tetragonal HfSnO<sub>4</sub> (No. 115) | PBEsol | average volume per atom 11.2 Å3/atom